First-principles data

Crystal & Symmetry & Case & Method & Result \\
\hline
NbOI2 & C2 & - & r2SCAN+rVV10 & density 5.55 g/cm³; energy above competing phases -34 meV/atom; cohesive energy 4.60 eV/atom \\
BiCu2BS4 & I-42m & - & r²SCAN & density 5.45 g/cm³; energy above competing phases 61 meV/atom; cohesive energy 3.85 eV/atom \\
MnAsO4·H2O & C2/c & - & r2SCAN+U & density 3.66 g/cm³; energy above competing phases -29 meV/atom \\
ZnLa & Pnma & - & r²SCAN & density 6.44 g/cm³; energy above competing phases 30 meV/atom; cohesive energy 3.00 eV/atom; states at Fermi level 0.59 per eV per atom \\
MnNa2P & Cmcm & - & r²SCAN & density 2.26 g/cm³; energy above competing phases 32 meV/atom; cohesive energy 2.69 eV/atom; states at Fermi level 0.15 per eV per atom \\
RbPaSe3 & P63cm & no spin & r2SCAN+rVV10 & density 5.40 g/cm³; cohesive energy 4.66 eV/atom \\
Cr2Na2SiO6 & Cm & - & PBE & density 3.83 g/cm³; energy above competing phases 68 meV/atom; cohesive energy 5.17 eV/atom \\
V2CrReB4 & Pmm2 & - & PBE & density 8.72 g/cm³; cohesive energy 6.60 eV/atom; states at Fermi level 0.56 per eV per atom \\
PdMg6 & Cmcm & - & PBE & density 2.84 g/cm³; energy above competing phases -3 meV/atom; cohesive energy 2.06 eV/atom; states at Fermi level 0.39 per eV per atom \\
Mn4CsAs3 & P4/mmm & - & r²SCAN & density 5.04 g/cm³; cohesive energy 3.36 eV/atom \\
Mn2FeSe4 & Fd-3m & - & r²SCAN & density 5.38 g/cm³; energy above competing phases -30 meV/atom; cohesive energy 3.74 eV/atom; states at Fermi level 0.35 per eV per atom \\
MgBaSi2O6 & I4/mmm & nonmagnetic calculation & r2SCAN+rVV10 & density 3.76 g/cm³; cohesive energy 6.18 eV/atom \\